Formula & Symmetry & Functional & Volume [Å³/atom] \\
\hline
Hf2TiIr5B2 & P4/mbm & PBE & 14.1 \\
γ-Ge3N4 & Fd-3m & r²SCAN & 9.9 \\